| Compound | Space group | Theory | States at the Fermi level [per eV per atom] |
|---|---|---|---|
| Y6Sb5S | C2/m | r2SCAN+rVV10 | 0.19 |
| Ti3Te2Se2 | C2/m | r²SCAN | 0.45 |
| Mn2CuSn2 | Pmma | r²SCAN | 0.41 |
| Sc2FeCo5B2 | P4/mbm | r²SCAN | 0.20 |